DFT results

Crystal; Method; Remark; Adsorption energy from the free atom (negative if bound) [eV]
one adsorbed Co atom on an Rh(100) substrate; PBEsol; the same calculation in r2SCAN+rVV10 missed its lab check on metal adatoms; -5.037
a single Ru adatom on Ru(10-10); RPBE; "the same calculation in r2SCAN+rVV10 missed its lab check on metal adatoms; the program warned about an electronic state; functionals disagree on its spin; the slab's magnetism may be an artefact"; -5.263
a single Co adatom on monolayer 1T-SnS2; r2SCAN+rVV10; this method missed its lab check on metal adatoms; -3.979
a single Cu adatom on Co(0001) with Pb in a quarter of its top layer; RPBE; "the same calculation in r2SCAN+rVV10 missed its lab check on metal adatoms; the added element's arrangement is assumed"; -2.387
a single W adatom on monolayer h-BN; HSE06+D3(BJ)//r2SCAN+rVV10; the same calculation in r2SCAN+rVV10 missed its lab check on metal adatoms; -0.442
individual iridium atom adsorbed on the (110) surface of molybdenum under an equibiaxial compressive strain of 3%; PBEsol; the same calculation in r2SCAN+rVV10 missed its lab check on metal adatoms; -8.106
single copper adatom on copper (111) with germanium on a quarter of the top-layer lattice sites; PBEsol; "the same calculation in r2SCAN+rVV10 missed its lab check on metal adatoms; the added element's arrangement is assumed"; -2.866
a single Ru adatom on monolayer 1T-HfS2; r2SCAN+rVV10; this method missed its lab check on metal adatoms; -4.534
one fluorine atom adsorbed on a graphene sheet; PBEsol; not checked against measurements; -2.051
a single Mo adatom on Ir(100); r2SCAN+rVV10; this method missed its lab check on metal adatoms; -6.047
one C atom adsorbed on the bare (0001) surface of α-Al₂O₃; r2SCAN+rVV10; not checked against measurements; -2.380
single Ir adatom on 4H-SiC(0001), with one H on each top Si atom; rev-vdW-DF2; "the same calculation in r2SCAN+rVV10 missed its lab check on metal adatoms; the adatom is metastable, as it's lower once it enters or rearranges the surface; it has partly or wholly broken a bond of the surface"; -4.365
a single C adatom on Al(111); r2SCAN+rVV10; not checked against measurements; -6.594
single adatom of Cu on Ta(110) with one quarter of its top-layer sites taken by Si; PBEsol; "the same calculation in r2SCAN+rVV10 missed its lab check on metal adatoms; the added element's arrangement is assumed"; -4.071
a single Cu adatom on bare cubic TaN(100), distorted; rev-vdW-DF2; "the same calculation in r2SCAN+rVV10 missed its lab check on metal adatoms; a soft, vacancy-free slab, unlike the real crystal"; -2.260
single adatom of Cu on W(110) with one quarter of its top-layer sites taken by Mo; r2SCAN+rVV10; "this method missed its lab check on metal adatoms; the added element's arrangement is assumed"; -3.924
isolated Rh atom on 2×1-reconstructed Si(100) with each dimer atom capped by one Cl; HSE06+D3(BJ)//r2SCAN+rVV10; "the same calculation in r2SCAN+rVV10 missed its lab check on metal adatoms; the adatom is metastable, as it's lower once it enters or rearranges the surface; it lies within the top layers, so is no ordinary adatom"; -4.323
single Si adatom on clean GaN(101̄0); PBEsol; "not checked against measurements; the adatom is metastable, as it's lower once it enters or rearranges the surface"; -3.684
Ni/TiN(111) (single adatom, 1 ML NH adsorbed at next-layer N sites); rev-vdW-DF2; "the same calculation in r2SCAN+rVV10 missed its lab check on metal adatoms; the program warned about an electronic state; an idealized termination"; -3.298
a single W adatom on Pd(111); PBEsol; the same calculation in r2SCAN+rVV10 missed its lab check on metal adatoms; -6.299
one adsorbed N atom on an Ni(111) substrate; r2SCAN+rVV10; not checked against measurements; -5.101
N_1 on monolayer MoS₂; HSE06+D3(BJ)//r2SCAN+rVV10; "not checked against measurements; the adatom is metastable, as it's lower once it enters or rearranges the surface"; -1.051
single adsorbed molybdenum atom on (0001)-oriented titanium strained 1.5% in biaxial tension; PBEsol; "the same calculation in r2SCAN+rVV10 missed its lab check on metal adatoms; functionals disagree on its spin"; -5.572